We ran r2SCAN on the (011) surface plane of Ag$_8$GeS$_6$ (Pna2$_1$, No. 33) and found that its surface energy is 0.37 J/m2. When B-type dysprosium(III) oxide is calculated with LDA (remark: 4f moments left out), the magnetic moment is 0.00 μB/atom. We ran r2SCAN+rVV10 on Sr5Bi2Sb2 (Cmce) and found that its density is 5.61 g/cm³, its energy above competing phases is 8 meV/atom and its cohesive energy is 3.44 eV/atom. We ran r2SCAN+rVV10 on the (001) surface plane of Pd$_9$S (I4/mmm, No. 139) and found that its work function is 5.29 eV.